We ran r²SCAN on MgZr6Zn5 [Immm] and found that its N(EF) is 0.22 per eV per atom.